DFT results

Formula	Symmetry	System	Theory	Remark	Work function [eV]	experiment
(001)-oriented Ag surface	-	thickness t = 10.4 Å	PBEsol	-	4.3	work function = 4.64 eV (fcc, single crystal, (001) face)
S2Ti	P-3m1	2D form, 4-layer	r²SCAN	-	5.9	-
L12 Fe3Pt	Pm-3m	(111) surface, 8.6 Å film	r²SCAN	-	4.9	-
CuO2Sn	P4mm	2D form, 3-layer	PBEsol+D3(BJ)	doubtful: the k-mesh, or the interpolation on it, may be too coarse	5.0	-
Pt2GaSb	Pmn21	(100) surface, 7.6 Å film	PBEsol	-	4.7	-
(001)-oriented BiPb surface	Fm-3m	thickness t = 12.8 Å	LDA	-	4.1	-
SrSnP	P4/nmm	(100) surface, 6.5 Å film	LDA	-	3.2	-
(100)-oriented GeMn2Ru surface	Ama2	thickness t = 6.1 Å	PBEsol	-	4.7	-
(110)-oriented CoNiPt2 surface	Pmmm	thickness t = 8.7 Å	r²SCAN	-	5.1	-
(11-20)-oriented BeCTeTi surface	R3m	thickness t = 10.0 Å	PBEsol	doubtful: the cells may differ in a second way, such as a distortion that only some of them made, so their differences needn't come from the stated change	4.7	-
CGePbTe	P3m1	2D form, 2-layer	rev-vdW-DF2	doubtful	4.3	-
(11-20)-oriented MoN2Ti surface	P-6m2	thickness t = 8.6 Å	r2SCAN+rVV10	-	4.2	-
(001)-oriented Mo2Si6W surface	C222	thickness t = 13.2 Å	PBE	-	4.2	-
NbWCN	Cm	(010) surface, 4.4 Å film	LDA	-	4.4	-
(100)-oriented NiPtSi2 surface	Pmn2_1	thickness t = 3.5 Å	PBEsol	-	4.9	-
Co	Fm-3m	(111) surface, 16.0 Å film	PBEsol	-	5.2	Co (fcc, Fm-3m): work function = 5 eV